First-principles data

With DFT-r2SCAN, we obtain for Al₁₇Mo₄S₃₂ (R3m) (remark: the magnetic order is undecided) a net magnetic moment μ of 0.02 μ_B/atom.